Q: What does PBEsol give for the barium indium phosphide BaIn2P2 in R-3m?
A: The incompressibility is 53 GPa.

Task: estimate the PBEsol result for intermetallic CaYPt4Ga2 in P-6m2.
Answer: incompressibility 105 GPa